Calculated properties

ωB97M-V/SMD//B3LYP-D4 run on Ga(OH)2(H2O)-OIn(OH)2(H2O) in water, before any attack on the bond shown by the dash finished: bond order (Wiberg) of the Ga–O linkage to the departing fragment = 0.48, intrinsic atomic orbital partial charge on the central gallium atom = 1.39 e, IAO atomic charge on the departing O atom = -0.87 e, E_HOMO = -10.788 eV, energy of the lowest unoccupied molecular orbital (which may be diffuse) = -0.016 eV
ωB97M-V/SMD//B3LYP-D4 run on second transition state in the aqueous cleavage of the Ga-O bond of Ga(OH)2(H2O)-OIn(OH)2(H2O) (a cluster model of an oxide of In, Ga, Zn or Sn, such as IGZO or ITO) by HF with H3O⁺, 3 further explicit waters, etchant at 1 mol/L, its parts already together, a path on which the metal first binds the new group; at this point: Ga-O breaks finished: bond order (Wiberg) of the Ga–O linkage to the departing fragment = 0.09, intrinsic atomic orbital partial charge on the central gallium atom = 1.38 e, IAO atomic charge on the departing O atom = -0.93 e